formula & space group & method & result \\
\hline
Se3Sn2 & R-3c & r2SCAN+rVV10 & absorptive part of the interband relative permittivity at 0.5 eV 50; absorptive part of the interband relative permittivity at 0.75 eV 18; absorptive part of the interband relative permittivity at 1 eV 5.7; absorptive part of the interband relative permittivity at 1.25 eV 1.9; absorptive part of the interband relative permittivity at 1.5 eV 4.0; absorptive part of the interband relative permittivity at 2 eV 9.7 \\
Al7La3Ni2 & R-3m & r2SCAN meta-GGA & elastic shear modulus 53.3 GPa; Young's modulus 132 GPa; lateral contraction ratio ν 0.24; ρ_calc 5.12 g cm⁻³; bulk modulus (K) 83.6 GPa; A^U 0.12 \\
Sc3Au4Al7 & C2/m & r2SCAN meta-GGA & average Bader charge of Sc 1.58 e; average Bader charge of Au -3.27 e; average Bader charge of Al 1.19 e \\
SSe5Sn6 & C2/m & r2SCAN+rVV10 & density of electronic states at εF 0.002 per eV per atom \\
CPdTi3 & C2/m & r2SCAN meta-GGA & calculated energy band gap 0.00 eV \\
Al6MgO10 & Cm & r2SCAN meta-GGA & me*[010] 0.43 m_e; electron effective mass along the a axis 0.44 m_e \\
CuPd4Se8 & R-3m & r2SCAN meta-GGA & calculated energy band gap 0.00 eV \\
Ga5MgPd2 & Immm & r2SCAN meta-GGA & L* value 85; redness (a*) 3; b* coordinate in CIELAB colour space 2; CIELAB chroma C* 4 \\
Na2S6Sb2U & C2/m & r2SCAN+rVV10 & V/N 24.7 Å³ per atom \\
NaLa5S8 & I-4 & r2SCAN meta-GGA & elastic constant C16 -2.6 GPa \\
AsF5Zn & C2/c & r2SCAN meta-GGA & average Bader volume of Zn 9.0 Å^3; average Bader volume of As 14.9 Å^3; average Bader volume of F 13.8 Å^3 \\
ScNb & P21/m & r2SCAN meta-GGA & absorptive part of the interband relative permittivity at 0.5 eV 50; absorptive part of the interband relative permittivity at 0.75 eV 51; absorptive part of the interband relative permittivity at 1 eV 37; absorptive part of the interband relative permittivity at 1.25 eV 35; absorptive part of the interband relative permittivity at 1.5 eV 43; absorptive part of the interband relative permittivity at 2 eV 32 \\